Computed values

rutile-phase GeO$_2$ (space group P42/mnm) with 6.25% of the Ge atoms replaced by Hf (2.2×10²¹ cm⁻³), periodic array of neutral dopants, at the undoped r2SCAN lattice, no spin-orbit coupling | HSE06 on r2SCAN geometries (remark: this method missed its lab check) | calculated change in E$_g$ with doping (host-like valence edge to host-like conduction edge): 0.312 eV
Al(CH3)2Cp adsorbed on Al-terminated NiAl(100) | detailed balance with unit sticking on optB88-vdW//rev-vdW-DF2 (remark: the same calculation in rev-vdW-DF2 missed its lab check on binding energies; an adsorbate's ring lies on the surface, and has nearly left its metal) | log10 of the desorption rate constant in s⁻¹ at 200 °C: -9.8 | log10 of the desorption rate constant in s⁻¹ at 300 °C: -4.6 | log10 of the desorption rate constant in s⁻¹ at 400 °C: -0.9
VN in P-6m2, vacancy-mediated Fe diffusion, on N's site, paired with a vacancy of N, rich limits set by the pure elements or spontaneous vacancies, ignoring other compounds | optB86b-vdW on r2SCAN geometries (remark: the same calculation in r2SCAN missed its lab check; an upper bound; diffusion in real samples may be far faster) | E$_a$ for diffusion, equilibrium c$_v$, V-rich: 3.02 eV | E$_a$ for diffusion, equilibrium c$_v$, N-rich: 5.76 eV
wurtzite AlN(0001) film sandwiched between two Pt(111) electrodes under short-circuit boundary conditions, 8 cation planes thick, fcc Pt strained to fit the film, abrupt single-domain model, with 1/3 N added for each outermost cation at its top interface | LDA on r2SCAN+rVV10 geometries (remark: not checked against measurements; an electrode reconstructed; such voltages were far off in lab checks, mostly with the wrong sign) | built-in potential V$_{bi}$ (n-type Schottky barrier at the top electrode minus that at the bottom, at D = 0): -0.64 V